Calculations on rutile-type CoF$_2$ (using the MnF$_2$ cell parameters) with PBEsol yield a bulk modulus B of 57 GPa. Experiment gives unstrained CoF2 (P42/mnm) a bulk modulus of 102 GPa.
With PBE+D3(BJ), we obtain for ZrPtS$_4$ (space group P2/m) a bulk modulus B of 42 GPa.
Calculations on Fe$_3$Pt$_2$Pd$_3$Cu$_4$ (space group P2/m) with PET-OMat-S (machine-learned potential) (remark: not the ground state) yield a bulk modulus B of 155 GPa.
With r²SCAN, we obtain for chalcopyrite CdSnAs$_2$ (space group I$\bar{4}$2d) a bulk modulus B of 55 GPa.
Calculations on NaAs (space group P2$_1$2$_1$2$_1$) with PBEsol yield a bulk modulus B of 25 GPa.
Calculations on VMnZn (space group Ama2) with PET-OMat-S (machine-learned potential) yield a bulk modulus B of 119 GPa.
Calculations on Cu$_3$In$_2$AlO$_6$ (space group P$\bar{3}$m1) with SevenNet-l3i5 (machine-learned potential) yield a bulk modulus B of 143 GPa.
With MACE-MPA-0+D3(BJ) (machine-learned potential), we obtain for InGaAl2Se6 (space group R3) a bulk modulus B of 73 GPa.